{"formula": "cubic boron monophosphide", "case": "Mo on the B site (Mo_{B}), charge -1, no free-carrier scattering, 1e20 defects/cm³", "xc": "r2SCAN + T-matrix and Boltzmann transport", "remark": "this method missed its lab check on dopants that give free carriers", "mean phonon-defect scattering rate from the mass change alone (1.5 THz) [ns⁻¹]": 0.30, "mean phonon-defect scattering rate from the mass change alone (2 THz) [ns⁻¹]": 1.1, "mean phonon-defect scattering rate from the mass change alone (3 THz) [ns⁻¹]": 9.5, "mean phonon-defect scattering rate from the mass change alone (4 THz) [ns⁻¹]": 84, "mean phonon-defect scattering rate from the mass change alone (6 THz) [ns⁻¹]": 180, "mean phonon-defect scattering rate from the mass change alone (8 THz) [ns⁻¹]": 80}